| compound | symmetry | method | result |
|---|---|---|---|
| Y4ScCu5 | No. 123 | DFT-r2SCAN | wavelength of the reflectance dip 410 nm; minimum reflectance of the dip 30 % |
| RbKTl2Te2 | No. 164 | r²SCAN+rVV10 shifted to the HSE06 gap | real part of the refractive index at 589 nm with the electric field perpendicular to c 3.64; index of refraction along c at a wavelength of 589 nm 3.80 |